Q: What does B3LYP-D4/C-PCM give for the aqueous cleavage of the P-O bond of [P(O)(OH)2-OP(O)2(OH)]⁻ by water (3 further explicit waters, in pure water, direct path with no adduct) (remark: this method missed its lab check)?
A: The rise in G at 25 °C evaluated between the same two points as the ωB97M-V barrier is 110.4 kJ mol⁻¹.